Calculations on AgNiAs2 (P-3m1) with DFT (r2SCAN) yield a shear elastic modulus of 19.6 GPa, a Young's modulus E of 55.3 GPa, a Poisson ratio (ν) of 0.41, a density of 7.67 g cm⁻³, a modulus of hydrostatic compression of 102 GPa and a universal anisotropy index A^U of 2.2.

With DFT (r2SCAN), we obtain for Ni6GeSb (Pmm2) an average volume of nickel atoms by Bader partitioning of 10.9 Å³, an average volume of germanium atoms by Bader partitioning of 13.1 Å³ and an average volume of antimony atoms by Bader partitioning of 15.8 Å³.

With DFT (r2SCAN), we obtain for Cu2Pt3Ti2 (C2/m) a 3d orbital population per Ti atom (occupied states) of 2.8, a centre of gravity of the occupied Ti 3d states with respect to the Fermi energy of -2.92 eV, a 5d orbital population per Pt atom (occupied states) of 9.0, a centre of gravity of the occupied Pt 5d states with respect to the Fermi energy of -4.10 eV, a 3d orbital population per Cu atom (occupied states) of 9.7 and a centre of gravity of the occupied Cu 3d states with respect to the Fermi energy of -3.12 eV.

With r²SCAN+rVV10, we obtain for K2S (P6_3/mmc) a conduction-band density-of-states effective mass of 0.33 m_0, a N_c at room temperature of 4.8e+18 cm^-3, an E_CB2 − E_CB1 of 1.65 eV, a hole effective mass of 0.90 m_0, a hole density-of-states effective mass of 1.0 m_0 and a hole effective density of states (Nv) at room temperature of 2.6e+19 cm^-3.

With r²SCAN+U, we obtain for RuCoBaO5 (P-1) a bulk modulus of 89 GPa.

With DFT (r2SCAN), we obtain for Pd2Ta3 (I4/mmm) a dip position in the reflection spectrum of 480 nm and a R at the reflectance dip of 50 %.

Calculations on LuCmTe3 (Cmcm) with r²SCAN+rVV10 yield an EFG V_zz (Lu) of -7.01 ×10²¹ V/m², an electric field gradient asymmetry η at the lutetium nucleus of 0.05, a Lu quadrupolar coupling magnitude of 592 MHz and a highest Lu NQR frequency of 127 MHz.

With DFT (r2SCAN), we obtain for Mn3Sn (Pm-3n) a free-carrier plasma energy without interband screening of 3.46 eV, a ħω of the lowest plasmon of 16.04 eV, a −ε_1/ε_2 at 633 nm of 0.20, a solar absorptance of an opaque sample of 43 %, a daylight transmittance of a 10 nm film of 27 % and a mean interband ε″ (800–2500 nm) of 37.

With DFT (r2SCAN), we obtain for Sn4InCo (C2/c) a 5s orbital population per Sn atom (occupied states) of 1.6, a centre of gravity of the occupied Sn 5s states with respect to the Fermi energy of -6.91 eV, a 5p orbital population per Sn atom (occupied states) of 2.4 and a centre of gravity of the occupied Sn 5p states with respect to the Fermi energy of -3.41 eV.

Calculations on Sc2La2Ge2H (I4/mmm) with DFT (r2SCAN) yield a DOS at E_F of 0.48 per eV per atom.

With r²SCAN+rVV10, we obtain for In2Sr6NF (Fm-3m) a 5s orbital population per In atom (occupied states) of 1.6, a centre of gravity of the occupied In 5s states with respect to the Fermi energy of -4.93 eV, a 5p orbital population per In atom (occupied states) of 3.5, a centre of gravity of the occupied In 5p states with respect to the Fermi energy of -0.78 eV, a 2p orbital population per N atom (occupied states) of 4.9 and a centre of gravity of the occupied N 2p states with respect to the Fermi energy of -2.27 eV.

With DFT (r2SCAN), we obtain for IrRuNiTi (Pmmm) a DOS at E_F with SOC of 0.79 per eV per atom and a cohesive energy E_c including the spin-orbit interaction of 5.94 eV atom⁻¹.

Calculations on N2H20B12 (Fm-3) with r²SCAN+rVV10 yield an electron effective mass m* of 0.61 m_0.

Calculations on CuAgS4 (P2/c) with DFT (r2SCAN) yield an average volume per atom of 19 Å^3/atom.

Calculations on C7H12N2O2 (P-1) with r²SCAN+rVV10 yield an elastic constant C44 of 9.3 GPa, an elastic constant C55 of 15.4 GPa, an elastic constant C66 of 7.2 GPa, an elastic constant C14 of 6.2 GPa, an elastic constant C15 of -9.0 GPa and an elastic constant C16 of -3.1 GPa.

With r²SCAN+rVV10, we obtain for C8H18N2S (P-1) an elastic constant C24 of -1.7 GPa, an elastic constant C25 of 0.3 GPa, an elastic constant C26 of -2.2 GPa, an elastic constant C34 of 0.7 GPa, an elastic constant C35 of -0.3 GPa and an elastic constant C36 of 0.3 GPa.